Calculated properties

1. homogeneous gas reaction in which AlH2Cl and SiH4 swap ligands to yield AlH3 and SiH3Cl: PW6B95-D3(BJ)//ωB97X-D3(BJ) (remark: not checked against measurements; the saddle lies below the separated products) 298 K activation enthalpy for the singlet channel measured from the separated-reactant asymptote 68.6 kJ/mol
2. homogeneous gas-phase abstraction Ru(C4H6)(C6H5C2H5) + O → Ru(cyclo[C(CH2CH2)CHCHCHCHCH])(CH2CHCHCH2) + OH, PhEt: ethylbenzene: r²SCAN-D4//ωB97X-D3(BJ) (ωB97X-V for some structures) (remark: the same calculation in ωB97M-V missed its lab check on activation energies; the saddle lies below the separated products) H(TS) − H(separated reactants) at 298 K on the triplet (S = 1) surface -157.8 kJ/mol
3. gas-phase proton-transfer reaction MoO2Cl2 + CH3SH → MoO2(CH3S)Cl + HCl: ωB97M-V//ωB97X-D3(BJ) (remark: this method missed its lab check on activation energies) 298 K activation enthalpy for the singlet channel measured from the separated-reactant asymptote 57.1 kJ/mol
4. gas-phase ligand exchange Al(CH3CH(CH3)O)(CH3)2 + SiCl(CH3)3 → Al(CH3)2Cl + Si(CH3)3(OCH(CH3)2): ωB97M-V//ωB97X-D3(BJ) (remark: not checked against measurements) 298 K activation enthalpy for the singlet channel measured from the separated-reactant asymptote -18.5 kJ/mol
5. homogeneous gas reaction in which HfH3(CH3O) and SiH4 swap ligands to yield HfH4 and SiH3OCH3: PBE0-D3(BJ)//ωB97X-D3(BJ) (remark: not checked against measurements; the saddle lies below the separated products) 298 K activation enthalpy for the singlet channel measured from the separated-reactant asymptote 64.5 kJ/mol
6. gas-phase protolysis Sc(MeCp)3 + N2H4 → Sc(NH2NH)(MeCp)2 + MeCpH, MeCpH: 1-methylcyclopentadiene: ωB97M-V//ωB97X-D3(BJ) (remark: this method missed its lab check on activation energies) 298 K activation enthalpy for the singlet channel measured from the separated-reactant asymptote 21.2 kJ/mol
7. the gas-phase protolysis Pt(CH3)2(CO)2 + HCOOH → Pt(HCOO)(CH3)(CO)2 + CH4: PBE0-D3(BJ)//ωB97X-D3(BJ) (remark: the same calculation in ωB97M-V missed its lab check on activation energies) 298 K activation enthalpy for the singlet channel measured from the separated-reactant asymptote 101.6 kJ/mol
8. gas-phase oxidative addition Rh(MeCp) + CH3CH2I → Rh(C2H5)(MeCp)I: PW6B95-D3(BJ)//ωB97X-D3(BJ) (remark: the same calculation in ωB97M-V missed its lab check on activation energies; backside and radical paths weren't searched) H(TS) − H(separated reactants) at 298 K on the triplet (S = 1) surface -59.4 kJ/mol
9. gas-phase reaction Sc(N(CH3)2)3 + CH3 → Sc(CH3NCH2)(N(CH3)2)2 + CH4: r²SCAN-D4//ωB97X-D3(BJ) (remark: the same calculation in ωB97M-V missed its lab check on activation energies) ΔH‡(298 K) relative to separated reactants on the doublet surface -20.6 kJ/mol
10. gas-phase abstraction TiCpCl3 + SiCl3 → TiCpCl2 + SiCl4: PW6B95-D3(BJ)//ωB97X-D3(BJ) (remark: the same calculation in ωB97M-V missed its lab check on activation energies) ΔH‡(298 K) relative to separated reactants on the doublet surface -25.7 kJ/mol
11. protolytic cleavage of a ligand from In(CH3)3 by HN(CH3)2 yielding In(N(CH3)2)(CH3)2 and CH4 in the gas phase: ωB97M-V//ωB97X-D3(BJ) (remark: this method missed its lab check on activation energies) 298 K activation enthalpy for the singlet channel measured from the separated-reactant asymptote 59.8 kJ/mol
12. the gas-phase reaction MoCp2 + Si(OOH)(OSiH3)3 → MoH(OOSi(OSiH3)3)Cp2, second reactant: a molecular model of a hydroperoxide; surface modeled: silica: r²SCAN-D4//ωB97X-D3(BJ) (remark: not checked against measurements) H(TS) − H(separated reactants) at 298 K on the triplet (S = 1) surface 16.9 kJ/mol
13. homogeneous gas reaction in which WO(CH3)3Cl and Al(CH3)3 swap ligands to yield WO(CH3)4 and Al(CH3)2Cl: PW6B95-D3(BJ)//ωB97X-D3(BJ) (remark: not checked against measurements; the saddle lies below the separated products) 298 K activation enthalpy for the singlet channel measured from the separated-reactant asymptote -46.4 kJ/mol
14. homogeneous gas reaction in which MoO2F2 and BCl3 swap ligands to yield MoO2ClF and BCl2F: CCSD(T)//ωB97X-D3(BJ) (remark: not checked against measurements; its basis overbinds saddles with such heavy atoms, so the barrier is probably too low) 298 K activation enthalpy for the singlet channel measured from the separated-reactant asymptote 4.9 kJ/mol
15. the gas-phase oxidative addition Ir(Me-amd)(CO) + CH3CH2I → Ir(Me-amd)(C2H5)I(CO), Me-amd: N,N'-dimethylacetamidinate: ωB97M-V//ωB97X-D3(BJ) (remark: this method missed its lab check on activation energies; backside and radical paths weren't searched) 298 K activation enthalpy for the singlet channel measured from the separated-reactant asymptote -50.0 kJ/mol
16. vapor-phase conversion of SnCl2 and CH3 into SnCl and CH3Cl by an abstraction mechanism: PW6B95-D3(BJ)//ωB97X-D3(BJ) (remark: the same calculation in ωB97M-V missed its lab check on activation energies) ΔH‡(298 K) relative to separated reactants on the doublet surface 56.2 kJ/mol
17. homogeneous gas reaction in which Ta(CH3O)2(CH3)3 and Al(CH3)3 swap ligands to yield Ta(CH3O)(CH3)4 and Al(CH3O)(CH3)2: PW6B95-D3(BJ)//ωB97X-D3(BJ) (remark: not checked against measurements; the saddle lies below the separated products) 298 K activation enthalpy for the singlet channel measured from the separated-reactant asymptote 10.9 kJ/mol
18. protolysis of Ir(acac)(CO)2 by PH3 in the gas phase, giving Ir(PH2)(CO)2 and Hacac, Hacac: acetylacetone (enol), acac: acetylacetonate: PBE0-D3(BJ)//ωB97X-D3(BJ) (remark: the same calculation in ωB97M-V missed its lab check on activation energies; the saddle lies below the separated products) 298 K activation enthalpy for the singlet channel measured from the separated-reactant asymptote 42.5 kJ/mol
19. Rh(Me-amd)(CO)2 + Cl → Rh(CH3NC(CH3)NCH2)(CO)2 + HCl in the gas phase, Me-amd: N,N'-dimethylacetamidinate: ωB97M-V//ωB97X-D3(BJ) (remark: this method missed its lab check on activation energies) ΔH‡(298 K) relative to separated reactants on the doublet surface -58.4 kJ/mol
20. the gas-phase ligand exchange Al(CH3CH(CH3)O)(CH3)2 + GeH4 → AlH(CH3CH(CH3)O)(CH3) + GeH3CH3: ωB97M-V//ωB97X-D3(BJ) (remark: not checked against measurements) 298 K activation enthalpy for the singlet channel measured from the separated-reactant asymptote 128.8 kJ/mol